Ca2Cr2Si2C [I4/mmm] by DFT (r2SCAN) -> largest local moment 1.92 μ_B, net magnetization 0.39 T, magnitude of the spin polarization at the Fermi level 57 %, lowest energy among non-FM spin configurations, referenced to FM 6 meV per magnetic atom
Mn4FeSb5 [C2/c] by DFT (r2SCAN) -> largest local moment 3.82 μ_B, net magnetization 0.96 T, magnitude of the spin polarization at the Fermi level 6 %, lowest energy among non-FM spin configurations, referenced to FM 71 meV per magnetic atom
CoMn2Fe3O8 [P-1] by DFT (r2SCAN) -> largest local moment 3.81 μ_B, net magnetization 0.55 T, magnitude of the spin polarization at the Fermi level 93 %, lowest energy among non-FM spin configurations, referenced to FM -266 meV per magnetic atom
Fe7TiO12 [C2/m] by r2SCAN+U -> largest local moment 3.94 μ_B, net magnetization 0.76 T, lowest energy among non-FM spin configurations, referenced to FM -165 meV per magnetic atom